Computed values

formula, symmetry, system, method, remark, highest zone-center phonon [cm⁻¹]
AgCl2Li, No. 166, -, DFT (PBEsol), without LO-TO splitting, 271
HfPtS2Se2, No. 6, "-3% strain along [010], no Poisson relaxation", PBE+D3(BJ), without LO-TO splitting, 340